Compound; Space group; Method; Volume [Å³/atom]
KMnGeF5; C2/c, No. 15; r2SCAN+U; 16.9
K4MgNp3O12; Im-3m; r2SCAN+U; 14.8